The reaction SiH3CH3(g) → SiH3* + CH3* (dissociative adsorption) at two bonded surface atoms (bare Si and bare Si) on Si(110) with H termination away from the reaction site (surface supercell of 1.25 nm²) was studied in transition-state theory on HSE06-D3(BJ)//r2SCAN+rVV10 (remark: r2SCAN+rVV10 missed its lab check on barriers), where its log10 of the rate constant of crossing the barrier in s⁻¹ (from the adsorbed state, 800 °C) equals 6.3 and its log10 of the rate constant of crossing the barrier in s⁻¹ (from the adsorbed state, 1000 °C) equals 7.2.

The reaction O-Hf(NEtMe)3* + H2O + H2O → O-Hf(NEtMe)2(OH)* + HNEtMe + H2O (co-reactant's ligand exchange; following O-H* + Hf(NEtMe)4 → O-Hf(NEtMe)3* + HNEtMe; the grafted Hf is bonded to one O and one OH of the surface) on α-cristobalite SiO2(101) surface with a single-silanol density of 4.9 nm⁻² (surface supercell of 1.63 nm²) was studied in transition-state theory on HSE06-D3(BJ)//r2SCAN+rVV10 (remark: r2SCAN+rVV10 missed its lab check on barriers; the products lie above the transition state), where its log10 of the rate constant of crossing the barrier in s⁻¹ (from the adsorbed state, 100 °C) equals 6.6, its log10 of the rate constant of crossing the barrier in s⁻¹ (from the adsorbed state, 200 °C) equals 7.6, its log10 of the rate constant of crossing the barrier in s⁻¹ (from the adsorbed state, 300 °C) equals 8.2 and its log10 of the rate constant of crossing the barrier in s⁻¹ (from the adsorbed state, 400 °C) equals 8.6.

Within transition-state theory on HSE06-D3(BJ)//r2SCAN+rVV10, the reaction O-GaEt2* + H2O → O-GaEt(OH)* + C2H6 (co-reactant's ligand exchange; following O-H* + GaEt3 → O-GaEt2* + C2H6; the grafted Ga is bonded to two O of the surface) on amorphous InGaZnO4 with 6.9×10¹⁴ OH/cm² (surface supercell of 1.16 nm²) (remark: r2SCAN+rVV10 missed its lab check on barriers; a lower path may exist; one patch of a glass that a learned potential made; other bonds change too) is found to have a log10 of the rate constant of crossing the barrier in s⁻¹ (from the adsorbed state, 100 °C) of -4.5, a log10 of the rate constant of crossing the barrier in s⁻¹ (from the adsorbed state, 200 °C) of -0.9, a log10 of the rate constant of crossing the barrier in s⁻¹ (from the adsorbed state, 300 °C) of 1.5 and a log10 of the rate constant of crossing the barrier in s⁻¹ (from the adsorbed state, 400 °C) of 3.1.

The reaction SiH3CH3(g) → SiH2CH3* + H* (dissociative adsorption) at the two atoms of one dimer (bare Ge and bare Ge) on otherwise H-saturated Si(001)(2×1) (surface supercell of 2.36 nm²) was studied in transition-state theory on rev-vdW-DF2//r2SCAN+rVV10 (remark: r2SCAN+rVV10 missed its lab check on barriers), where its log10 of the rate constant of crossing the barrier in s⁻¹ (from the adsorbed state, 800 °C) equals 9.2 and its log10 of the rate constant of crossing the barrier in s⁻¹ (from the adsorbed state, 1000 °C) equals 9.7.